{"formula": "LaMnFeSn2", "sg": "I-4m2", "xc": "HSE03", "remark": "not the ground state", "density of states within about 0.2 eV of the Fermi energy [states/eV per atom]": 0.350, "spin polarization P close to the Fermi level [%]": -45.91, "maximum local spin moment [μB]": 4.305}
{"formula": "ReRuRhGe", "sg": "F-43m, cubic", "xc": "HSE12", "density of states within about 0.2 eV of the Fermi energy [states/eV per atom]": 1.218, "Fermi-surface average of vF [10⁵ m/s]": 2.545}
{"formula": "ScPdNi4", "sg": "F-43m, cubic", "case": "under uniaxial strain of -1.5% in the [110] direction", "xc": "DFT-r2SCAN", "density of states within about 0.2 eV of the Fermi energy [states/eV per atom]": 1.057, "E(ε) − E(0) [meV per atom]": 2.083, "σ (uniaxial, tension positive) [GPa]": -3.611}
{"formula": "ZnO", "sg": "P42/mmc", "xc": "DFT-PBEsol", "density of states within about 0.2 eV of the Fermi energy [states/eV per atom]": 0.054}
{"formula": "CaAgGa3", "sg": "I-4m2, tetragonal", "case": "with the lattice vectors of CaMgGa3", "xc": "DFT-r2SCAN", "density of states within about 0.2 eV of the Fermi energy [states/eV per atom]": 0.336, "free-carrier plasma energy averaged over all directions [eV]": 5.470, "basal-plane Drude plasma energy ħω_p [eV]": 5.582, "ωp ∥ c [eV]": 5.240, "direction-averaged resistivity scaling figure of merit (ρ0λ) [10⁻¹⁶ Ω m²]": 14.33, "product of resistivity and electron mean free path in the ab plane [10⁻¹⁶ Ω m²]": 13.71}
{"formula": "Ta2Pd", "sg": "P4/nmm, tetragonal", "xc": "r2SCAN+D3(BJ)", "density of states within about 0.2 eV of the Fermi energy [states/eV per atom]": 0.772}
{"formula": "Ti2HfSb", "sg": "P4/mmm, tetragonal", "case": "with the lattice vectors of Ti2NbSb", "xc": "optB88-vdW", "density of states within about 0.2 eV of the Fermi energy [states/eV per atom]": 1.156, "Fermi-surface average of vF [10⁵ m/s]": 2.265}
{"formula": "LiPdP", "sg": "F-43m, cubic", "xc": "vdW-DF-cx", "density of states within about 0.2 eV of the Fermi energy [states/eV per atom]": 0.527, "Fermi-surface average of vF [10⁵ m/s]": 7.190}
{"formula": "Ga2BiAs", "sg": "R3m, rhombohedral", "xc": "DFT (LDA)", "density of states within about 0.2 eV of the Fermi energy [states/eV per atom]": 0.101}
{"formula": "Ca2InGaN2", "sg": "P4mm, tetragonal", "case": "at 3 gigapascals", "xc": "HISS", "density of states within about 0.2 eV of the Fermi energy [states/eV per atom]": 0.097}
{"formula": "Ta2V3Nb", "sg": "R-3m, rhombohedral", "xc": "DFT-r2SCAN", "density of states within about 0.2 eV of the Fermi energy [states/eV per atom]": 1.096, "free-carrier plasma energy averaged over all directions [eV]": 3.238, "basal-plane Drude plasma energy ħω_p [eV]": 2.981, "ωp ∥ c [eV]": 3.700, "direction-averaged resistivity scaling figure of merit (ρ0λ) [10⁻¹⁶ Ω m²]": 12.33, "product of resistivity and electron mean free path in the ab plane [10⁻¹⁶ Ω m²]": 13.76}
{"formula": "Ti2TaGe6", "sg": "C222, orthorhombic", "xc": "DFT-r2SCAN", "density of states within about 0.2 eV of the Fermi energy [states/eV per atom]": 0.319}
{"formula": "titanium disulfide", "sg": "P42/mnm, tetragonal", "xc": "SCAN+rVV10", "density of states within about 0.2 eV of the Fermi energy [states/eV per atom]": 0.076}
{"formula": "Sc3Zn2Ga", "sg": "P4/mmm, tetragonal", "xc": "DFT-r2SCAN", "density of states within about 0.2 eV of the Fermi energy [states/eV per atom]": 0.701, "free-carrier plasma energy averaged over all directions [eV]": 3.710, "basal-plane Drude plasma energy ħω_p [eV]": 3.752, "ωp ∥ c [eV]": 3.623, "direction-averaged resistivity scaling figure of merit (ρ0λ) [10⁻¹⁶ Ω m²]": 14.67, "product of resistivity and electron mean free path in the ab plane [10⁻¹⁶ Ω m²]": 14.26}
{"formula": "WAlO4", "sg": "Cmmm, orthorhombic", "case": "under uniaxial strain of -4.5% in the [001] direction", "xc": "HISS", "density of states within about 0.2 eV of the Fermi energy [states/eV per atom]": 0.041, "E(ε) − E(0) [meV per atom]": 29.26, "σ (uniaxial, tension positive) [GPa]": -22.66}
{"formula": "Hf2S3Te", "sg": "P3m1, trigonal", "xc": "AM05+SOC", "density of states within about 0.2 eV of the Fermi energy [states/eV per atom]": 0.237}
{"formula": "MoPt2-type VPt2", "sg": "Immm, orthorhombic", "case": "under biaxial strain of -1.5% in the (010) plane", "xc": "DFT-HSE06", "density of states within about 0.2 eV of the Fermi energy [states/eV per atom]": 0.467, "Fermi-surface average of vF [10⁵ m/s]": 6.854, "E(ε) − E(0) [meV per atom]": 7.152, "avg. in-plane stress (+ = tension) [GPa]": -5.828}
{"formula": "SrAuCuGe2", "sg": "I-4m2, tetragonal", "xc": "DFT-HSE06", "density of states within about 0.2 eV of the Fermi energy [states/eV per atom]": 0.274, "Hill shear modulus [GPa]": 41.60, "VRH Young's modulus [GPa]": 105.8, "elastic constant C11 [GPa]": 142.9, "elastic constant C12 [GPa]": 23.76, "elastic constant C13 [GPa]": 55.64}
{"formula": "WMoSiGe3", "sg": "Amm2, orthorhombic", "xc": "PBEsol+SOC", "density of states within about 0.2 eV of the Fermi energy [states/eV per atom]": 0.190}
{"formula": "C15b CaMgNi4", "xc": "LAK", "density of states within about 0.2 eV of the Fermi energy [states/eV per atom]": 1.092}
{"formula": "V2SSeTe2", "sg": "P3m1", "xc": "rVV10", "density of states within about 0.2 eV of the Fermi energy [states/eV per atom]": 0.817, "spin polarization P close to the Fermi level [%]": 60.67, "Hill shear modulus [GPa]": 15.29, "VRH Young's modulus [GPa]": 39.79, "elastic constant C11 [GPa]": 67.52, "elastic constant C12 [GPa]": 30.40}
{"formula": "Ru2AgCu3", "sg": "Amm2, orthorhombic", "case": "at 1.5 gigapascals", "xc": "AM05", "density of states within about 0.2 eV of the Fermi energy [states/eV per atom]": 1.220}
{"formula": "Y2PdAg", "sg": "P4/mmm, tetragonal", "case": "under biaxial strain of +2% in the (110) plane", "xc": "DFT-r2SCAN", "density of states within about 0.2 eV of the Fermi energy [states/eV per atom]": 0.723, "avg. in-plane stress (+ = tension) [GPa]": 2.109}
{"formula": "MoVSe4", "sg": "P-6m2, hexagonal", "case": "with the lattice vectors of MoVS4", "xc": "rMS-RPBEl", "density of states within about 0.2 eV of the Fermi energy [states/eV per atom]": 0.175, "spin polarization P close to the Fermi level [%]": -14.53, "maximum local spin moment [μB]": 0.894}
{"formula": "Hf2Mo", "sg": "Cmcm", "case": "-1% uniaxial strain along [010]", "xc": "WC", "density of states within about 0.2 eV of the Fermi energy [states/eV per atom]": 1.101}
{"formula": "TaWSe2Te2", "sg": "P3m1, trigonal", "case": "under biaxial strain of +0.5% in the (0001) plane", "xc": "DFT-r2SCAN", "density of states within about 0.2 eV of the Fermi energy [states/eV per atom]": 0.476}
{"formula": "YAgAl", "sg": "P-62m", "xc": "OFR2", "density of states within about 0.2 eV of the Fermi energy [states/eV per atom]": 0.592}
{"formula": "V4W", "sg": "I4/m", "xc": "DFT-HSE06", "density of states within about 0.2 eV of the Fermi energy [states/eV per atom]": 1.000}
{"formula": "Al2Si", "sg": "P4/nmm, tetragonal", "case": "with the lattice vectors of Mg2Si", "xc": "DFT-r2SCAN", "density of states within about 0.2 eV of the Fermi energy [states/eV per atom]": 0.485}
{"formula": "Nb3Zn2", "sg": "I4/mmm, tetragonal", "case": "with the lattice vectors of Nb3Au2", "xc": "DFT-HSE06", "density of states within about 0.2 eV of the Fermi energy [states/eV per atom]": 0.551}
{"formula": "In3GaPSb3", "sg": "R3m", "xc": "HSEsol", "density of states within about 0.2 eV of the Fermi energy [states/eV per atom]": 0.021}
{"formula": "Hf2VW", "sg": "Fm-3m", "case": "on the lattice of Nb2VW", "xc": "DFT-PBEsol", "density of states within about 0.2 eV of the Fermi energy [states/eV per atom]": 1.467, "Fermi-surface average of vF [10⁵ m/s]": 4.142, "spin polarization P close to the Fermi level [%]": -11.01, "maximum local spin moment [μB]": 1.438}